Calculated properties

compound	symmetry	method	rhodium electric field gradient (V_zz) [×10²¹ V/m²]	EFG asymmetry parameter η at the Rh site	silicon electric field gradient (V_zz) [×10²¹ V/m²]	EFG asymmetry parameter η at the Si site
tetragonal CeRh2Si2	I4/mmm	r2SCAN meta-GGA	-2.61	0.00	1.40	0.00